Computed values

compound & system & theory & normal traction at 30% strain [GPa] & normal traction at 33% strain [GPa] & normal traction at 36% strain [GPa] \\
\hline
pristine fcc Cu & uniaxial tensile strain perpendicular to (321) at 0 K, no Poisson contraction or shear, minimal cell precluding slip, positive in tension & GGA-PBEsol & 23.4 & 23.1 & 22.7 \\